Simulation summary

Formula & Case & Method & Remark & Result \\
\hline
nitrogen on the oxygen site near the interface of a-SiO₂ on a-InGaZnO₄ & at a depth of 6.5 Å in amorphous InGaZnO₄ from interface 1 & r2SCAN & one site in one model; a metastable level in HSE06; the glass itself may hold the carrier; includes a wider rearrangement of the stack; its depth differs with its charge; the same calculation in HSE06 missed its lab check & E(+2/+1) − EV, with EV of amorphous InGaZnO₄ 1.47 eV; E(+1/0) − EV, with EV of amorphous InGaZnO₄ 1.03 eV \\
vacant O site with 2 N occupying 2 adjacent O sites, near the amorphous Al₂O₃/amorphous InGaZnO₄ interface & at a depth of 1.2 Å in amorphous Al₂O₃ from interface 1 & HISS & one site in one model; includes a wider rearrangement of the stack; an unsure charge correction; the same calculation in HSE06 missed its lab check & E(+5/+4) − EV, with EV of amorphous InGaZnO₄ 1.62 eV; E(+4/0) − EV, with EV of amorphous InGaZnO₄ 2.14 eV \\
Ga vacancy with added H near the interface of amorphous HfO₂ on amorphous InGaZnO₄ & at a depth of 1.0 Å in amorphous InGaZnO₄ from interface 1 & r2SCAN & one site in one model; the glass itself may hold the carrier; the defect moves or rebonds away from this site; includes a wider rearrangement of the stack; the same calculation in HSE06 missed its lab check & E(0/-2) − EV, with EV of amorphous InGaZnO₄ 1.34 eV \\